When hexagonal ordered Mg₀.₇₅Cd₀.₂₅ in P6₃/mmc (r2SCAN lattice parameters and atomic positions) is calculated with r2SCAN + Boltzmann transport with a constant relaxation time (remark: this method missed its lab check on Hall coefficients for a constant mean free path), the low-field ordinary Hall constant at 295 K for a field applied along the a direction (positive if hole-like) is 2.21 ×10⁻¹⁰ m³/C, the ordinary Hall resistivity per unit field ρH/B at 295 K for weak B along c (negative for electron-like conduction) is 1.35 ×10⁻¹⁰ m³/C and the direction-averaged initial slope dρ_H/dB of the ordinary Hall resistivity at 295 K (negative if electron-like) is 1.92 ×10⁻¹⁰ m³/C.
When KAu5 in P6/mmm (r2SCAN structure) is calculated with r2SCAN+SOC + Boltzmann transport with a constant mean free path (remark: the same calculation in r2SCAN missed its lab check), the low-field ordinary Hall constant at 295 K for a field applied along the a direction (positive if hole-like) is -1.42 ×10⁻¹⁰ m³/C, the ordinary Hall resistivity per unit field ρH/B at 295 K for weak B along c (negative for electron-like conduction) is -4.14 ×10⁻¹⁰ m³/C and the direction-averaged initial slope dρ_H/dB of the ordinary Hall resistivity at 295 K (negative if electron-like) is -2.33 ×10⁻¹⁰ m³/C.
When cubic Mg₃TiNi₂ in Fd3̄m (r2SCAN lattice parameters and atomic positions) is calculated with PBEsol + Boltzmann transport with a constant relaxation time (remark: the same calculation in r2SCAN missed its lab check on Hall coefficients for a constant mean free path), the ordinary RH (295 K, B → 0) is 3.66 ×10⁻¹⁰ m³/C.
When Li2CdPb in Fm-3m (r2SCAN structure) is calculated with PBEsol + Boltzmann transport with a constant mean free path (remark: the same calculation in r2SCAN missed its lab check; the mean Hall coefficient's sign depends on the scattering that is assumed), the ordinary RH (295 K, B → 0) is 0.629 ×10⁻¹⁰ m³/C.
When hcp Mg in P63/mmc (r2SCAN structure) is calculated with HSE06 + Boltzmann transport with a constant mean free path (remark: the same calculation in r2SCAN missed its lab check; a component's sign depends on the scattering that is assumed), the low-field ordinary Hall constant at 295 K for a field applied along the a direction (positive if hole-like) is -0.222 ×10⁻¹⁰ m³/C, the ordinary Hall resistivity per unit field ρH/B at 295 K for weak B along c (negative for electron-like conduction) is 0.064 ×10⁻¹⁰ m³/C and the direction-averaged initial slope dρ_H/dB of the ordinary Hall resistivity at 295 K (negative if electron-like) is -0.126 ×10⁻¹⁰ m³/C.
We ran r2SCAN + Boltzmann transport with a constant mean free path on orthorhombic NbCoSi in Pnma (r²SCAN meta-GGA geometry, axes labelled c, a, b from longest to shortest) (remark: this method missed its lab check; the mean Hall coefficient's sign depends on the scattering that is assumed; the bands' parts of the mean Hall coefficient nearly cancel, so unequal scattering could change even its sign) and found that its low-field ordinary Hall constant at 295 K for a field applied along the a direction (positive if hole-like) is -7.49 ×10⁻¹⁰ m³/C, its normal Hall coefficient at 295 K (low field along b, negative for n-type conduction) is 9.22 ×10⁻¹⁰ m³/C, its ordinary Hall resistivity per unit field ρH/B at 295 K for weak B along c (negative for electron-like conduction) is 11.2 ×10⁻¹⁰ m³/C and its direction-averaged initial slope dρ_H/dB of the ordinary Hall resistivity at 295 K (negative if electron-like) is 4.30 ×10⁻¹⁰ m³/C.
When cubic AuBe in P2₁3 (r2SCAN lattice parameters and atomic positions) is calculated with PBEsol + Boltzmann transport with a constant relaxation time (remark: the same calculation in r2SCAN missed its lab check on Hall coefficients for a constant mean free path; the mean Hall coefficient's sign depends on the scattering that is assumed), the ordinary RH (295 K, B → 0) is 0.051 ×10⁻¹⁰ m³/C.
When monoclinic TaTe₂ in C2/m (r2SCAN-relaxed structure, b < c < a) is calculated with r2SCAN+SOC + Boltzmann transport with a constant mean free path (remark: the same calculation in r2SCAN missed its lab check; without dispersion, so weakly bound layers or chains may lie too far apart; so anisotropic that a polycrystal's value can lie far from the mean), the direction-averaged initial slope dρ_H/dB of the ordinary Hall resistivity at 295 K (negative if electron-like) is 0.205 ×10⁻¹⁰ m³/C.
When C15b AuBe₅ (r2SCAN lattice parameters and atomic positions) is calculated with r2SCAN+SOC + Boltzmann transport with a constant mean free path (remark: the same calculation in r2SCAN missed its lab check), the ordinary RH (295 K, B → 0) is -1.31 ×10⁻¹⁰ m³/C.
When cubic Sc₃TlB in Pm3̄m (r2SCAN lattice parameters and atomic positions) is calculated with PBEsol + Boltzmann transport with a constant mean free path (remark: the same calculation in r2SCAN missed its lab check), the ordinary RH (295 K, B → 0) is 5.05 ×10⁻¹⁰ m³/C.
We ran LAK + Boltzmann transport with a constant relaxation time on orthorhombic LuAl in Pbcm (r2SCAN-optimized geometry with lattice parameters c < a < b) (remark: the same calculation in r2SCAN missed its lab check on Hall coefficients for a constant mean free path; the mean Hall coefficient's sign depends on the scattering that is assumed) and found that its low-field ordinary Hall constant at 295 K for a field applied along the a direction (positive if hole-like) is 3.70 ×10⁻¹⁰ m³/C, its normal Hall coefficient at 295 K (low field along b, negative for n-type conduction) is -0.469 ×10⁻¹⁰ m³/C, its ordinary Hall resistivity per unit field ρH/B at 295 K for weak B along c (negative for electron-like conduction) is 0.881 ×10⁻¹⁰ m³/C and its direction-averaged initial slope dρ_H/dB of the ordinary Hall resistivity at 295 K (negative if electron-like) is 1.37 ×10⁻¹⁰ m³/C.
We ran HSE06 + Boltzmann transport with a constant relaxation time on tetragonal Ti₂Ag in I4/mmm (r2SCAN lattice parameters and atomic positions) (remark: the same calculation in r2SCAN missed its lab check on Hall coefficients for a constant mean free path) and found that its low-field ordinary Hall constant at 295 K for a field applied along the a direction (positive if hole-like) is 2.39 ×10⁻¹⁰ m³/C, its ordinary Hall resistivity per unit field ρH/B at 295 K for weak B along c (negative for electron-like conduction) is 2.02 ×10⁻¹⁰ m³/C and its direction-averaged initial slope dρ_H/dB of the ordinary Hall resistivity at 295 K (negative if electron-like) is 2.27 ×10⁻¹⁰ m³/C.
We ran PBEsol + Boltzmann transport with a constant relaxation time on B2 RuGa in Pm-3m (r2SCAN structure) (remark: the same calculation in r2SCAN missed its lab check on Hall coefficients for a constant mean free path) and found that its ordinary RH (295 K, B → 0) is 1.26 ×10⁻¹⁰ m³/C.
When hexagonal HfPdGa in P6̄2c (r2SCAN lattice parameters and atomic positions) is calculated with HSE06 + Boltzmann transport with a constant mean free path (remark: the same calculation in r2SCAN missed its lab check; so anisotropic that a polycrystal's value can lie far from the mean), the low-field ordinary Hall constant at 295 K for a field applied along the a direction (positive if hole-like) is -2.92 ×10⁻¹⁰ m³/C, the ordinary Hall resistivity per unit field ρH/B at 295 K for weak B along c (negative for electron-like conduction) is -39.0 ×10⁻¹⁰ m³/C and the direction-averaged initial slope dρ_H/dB of the ordinary Hall resistivity at 295 K (negative if electron-like) is -14.9 ×10⁻¹⁰ m³/C.
When RbAg5Se3 in P4/nbm (r2SCAN structure) is calculated with LAK + Boltzmann transport with a constant mean free path (remark: the same calculation in r2SCAN missed its lab check; its Fermi surface is small, so slight doping could change this greatly; a component's sign depends on the scattering that is assumed; so anisotropic that a polycrystal's value can lie far from the mean), the low-field ordinary Hall constant at 295 K for a field applied along the a direction (positive if hole-like) is -1890 ×10⁻¹⁰ m³/C, the ordinary Hall resistivity per unit field ρH/B at 295 K for weak B along c (negative for electron-like conduction) is -824 ×10⁻¹⁰ m³/C and the direction-averaged initial slope dρ_H/dB of the ordinary Hall resistivity at 295 K (negative if electron-like) is -1530 ×10⁻¹⁰ m³/C.
When L12 LaPd₃ in Pm3̄m (r2SCAN lattice parameters and atomic positions) is calculated with HSE06 + Boltzmann transport with a constant relaxation time (remark: the same calculation in r2SCAN missed its lab check on Hall coefficients for a constant mean free path), the ordinary RH (295 K, B → 0) is 0.886 ×10⁻¹⁰ m³/C.
When WRh3 in P63/mmc (r2SCAN structure) is calculated with r2SCAN + Boltzmann transport with a constant relaxation time (remark: this method missed its lab check on Hall coefficients for a constant mean free path), the low-field ordinary Hall constant at 295 K for a field applied along the a direction (positive if hole-like) is 3.58 ×10⁻¹⁰ m³/C, the ordinary Hall resistivity per unit field ρH/B at 295 K for weak B along c (negative for electron-like conduction) is 8.93 ×10⁻¹⁰ m³/C and the direction-averaged initial slope dρ_H/dB of the ordinary Hall resistivity at 295 K (negative if electron-like) is 5.37 ×10⁻¹⁰ m³/C.
We ran r2SCAN+SOC + Boltzmann transport with a constant mean free path on Ni3Sn-type La₃Al (r2SCAN lattice parameters and atomic positions) (remark: the same calculation in r2SCAN missed its lab check; a component's sign depends on the scattering that is assumed) and found that its low-field ordinary Hall constant at 295 K for a field applied along the a direction (positive if hole-like) is -0.495 ×10⁻¹⁰ m³/C, its ordinary Hall resistivity per unit field ρH/B at 295 K for weak B along c (negative for electron-like conduction) is -2.34 ×10⁻¹⁰ m³/C and its direction-averaged initial slope dρ_H/dB of the ordinary Hall resistivity at 295 K (negative if electron-like) is -1.11 ×10⁻¹⁰ m³/C.
We ran HSE06 + Boltzmann transport with a constant relaxation time on orthorhombic PdSn (r²SCAN meta-GGA geometry, axes labelled c, a, b from longest to shortest) (remark: the same calculation in r2SCAN missed its lab check on Hall coefficients for a constant mean free path; a component's sign depends on the scattering that is assumed) and found that its low-field ordinary Hall constant at 295 K for a field applied along the a direction (positive if hole-like) is -0.316 ×10⁻¹⁰ m³/C, its normal Hall coefficient at 295 K (low field along b, negative for n-type conduction) is -3.75 ×10⁻¹⁰ m³/C, its ordinary Hall resistivity per unit field ρH/B at 295 K for weak B along c (negative for electron-like conduction) is -0.108 ×10⁻¹⁰ m³/C and its direction-averaged initial slope dρ_H/dB of the ordinary Hall resistivity at 295 K (negative if electron-like) is -1.39 ×10⁻¹⁰ m³/C.
When tetragonal LiRh₂Si₂ in P4/mbm (r2SCAN lattice parameters and atomic positions) is calculated with HSE06 + Boltzmann transport with a constant mean free path (remark: the same calculation in r2SCAN missed its lab check; the mean Hall coefficient's sign depends on the scattering that is assumed), the low-field ordinary Hall constant at 295 K for a field applied along the a direction (positive if hole-like) is 1.68 ×10⁻¹⁰ m³/C, the ordinary Hall resistivity per unit field ρH/B at 295 K for weak B along c (negative for electron-like conduction) is -2.98 ×10⁻¹⁰ m³/C and the direction-averaged initial slope dρ_H/dB of the ordinary Hall resistivity at 295 K (negative if electron-like) is 0.128 ×10⁻¹⁰ m³/C.
We ran HSE06 + Boltzmann transport with a constant relaxation time on tetragonal Ba₃Rh₄Ge₁₆ in I4/mmm (r2SCAN lattice parameters and atomic positions) (remark: the same calculation in r2SCAN missed its lab check on Hall coefficients for a constant mean free path) and found that its low-field ordinary Hall constant at 295 K for a field applied along the a direction (positive if hole-like) is 3.59 ×10⁻¹⁰ m³/C, its ordinary Hall resistivity per unit field ρH/B at 295 K for weak B along c (negative for electron-like conduction) is 3.14 ×10⁻¹⁰ m³/C and its direction-averaged initial slope dρ_H/dB of the ordinary Hall resistivity at 295 K (negative if electron-like) is 3.44 ×10⁻¹⁰ m³/C.
When tetragonal YRu₄Sn₆ in I4̄2m (r2SCAN lattice parameters and atomic positions) is calculated with LAK + Boltzmann transport with a constant mean free path (remark: the same calculation in r2SCAN missed its lab check), the low-field ordinary Hall constant at 295 K for a field applied along the a direction (positive if hole-like) is 3.33 ×10⁻¹⁰ m³/C, the ordinary Hall resistivity per unit field ρH/B at 295 K for weak B along c (negative for electron-like conduction) is 8.25 ×10⁻¹⁰ m³/C and the direction-averaged initial slope dρ_H/dB of the ordinary Hall resistivity at 295 K (negative if electron-like) is 4.97 ×10⁻¹⁰ m³/C.
When hexagonal CaNi₂Zn₃ in P6/mmm (r2SCAN lattice parameters and atomic positions) is calculated with PBEsol + Boltzmann transport with a constant mean free path (remark: the same calculation in r2SCAN missed its lab check; may not be converged; so anisotropic that a polycrystal's value can lie far from the mean), the low-field ordinary Hall constant at 295 K for a field applied along the a direction (positive if hole-like) is 1.03 ×10⁻¹⁰ m³/C, the ordinary Hall resistivity per unit field ρH/B at 295 K for weak B along c (negative for electron-like conduction) is 0.170 ×10⁻¹⁰ m³/C and the direction-averaged initial slope dρ_H/dB of the ordinary Hall resistivity at 295 K (negative if electron-like) is 0.741 ×10⁻¹⁰ m³/C.
When hexagonal CaHg₂ in P6/mmm (r2SCAN lattice parameters and atomic positions) is calculated with r2SCAN + Boltzmann transport with a constant mean free path (remark: this method missed its lab check), the low-field ordinary Hall constant at 295 K for a field applied along the a direction (positive if hole-like) is 0.342 ×10⁻¹⁰ m³/C, the ordinary Hall resistivity per unit field ρH/B at 295 K for weak B along c (negative for electron-like conduction) is 8.57 ×10⁻¹⁰ m³/C and the direction-averaged initial slope dρ_H/dB of the ordinary Hall resistivity at 295 K (negative if electron-like) is 3.08 ×10⁻¹⁰ m³/C.